Calculated properties

When CdZn4S4Te (R3m, No. 160) is calculated with Stillinger-Weber (force field), the volume per atom is 22.6 Å3/atom.
We ran PBE+D3(BJ) on the (010) surface of CdHgZnS3 (Imm2) (4.0 Å film) and found that its electron affinity χ is 3.64 eV.
We ran DFT (PBEsol) on a neutral Au vacancy (site 1 of 2) in Pt3Au2Ag (Amm2) (36-atom cell) and found that its density of states within about 0.4 eV of the Fermi energy is 0.574 states/eV per atom.
We ran DFT (PBEsol) on the wurtzite gallium phosphide (11-20) surface (P63mc, No. 186) (9.6 Å film) and found that its average nearest-neighbor distance ⟨d_NN⟩ is 2.328 Å, its film thickness (nucleus to nucleus) is 8.020 Å and its separation of the closest pair of atoms is 2.293 Å.
We ran MACE-MPA-0 (machine-learned potential) on the rock-salt hafnium nitride (001) surface (Fm-3m, No. 225) (18.0 Å film) and found that its E_surf is 1.38 J/m^2.
We ran DFT (PBE) on a neutral N vacancy (site 3 of 8) in GeSi2N4 (Pm, No. 6) (28-atom cell) (remark: doubtful) and found that its net spin magnetization integrated over the cell is 0.500 Bohr magnetons and its maximum spin magnetic moment on a single atom is 0.077 Bohr magnetons.
When InGa2Al2As5 (Imm2, No. 44) is calculated with DFT-LDA, the lowest optical phonon frequency at Γ (imaginary shown as negative) is 50.38 cm⁻¹.
We ran DFT (r2SCAN) on the 3C-silicon carbide (110) surface (6.2 Å film, hydrogen-capped) and found that its z_max − z_min of the non-H nuclei in the slab is 4.592 Å and its closest contact distance among atoms other than hydrogen is 1.864 Å.